Formula  Case  Theory  Remark  Lowest-energy charge state over the entire GaN bandgap [e]
Mg on Ga's site with added H near the interface of Si3N4 on the polar faces of GaN  0.9 Å into the GaN from interface 1, the Ga face, (0001), of GaN against Si3N4  HSE06 hybrid DFT  one site in one model; shallow levels aren't counted; its depth differs with its charge  0.00